Simulation summary

| compound | case | theory | remark | log10 of the equilibrium fractional coverage by the intact molecule, ignoring reactions (250 °C) |
|---|---|---|---|---|
| amorphous SiO2 with 4.1 Si-CH3 per nm² | Mo(CO)6 adsorbed, 1.45 nm² cell, gas at 10 Pa | transition-state theory on rev-vdW-DF2//r2SCAN+rVV10 | not checked against measurements; one patch of a glass that a learned potential made; the slab may have a lower form | -9.2 |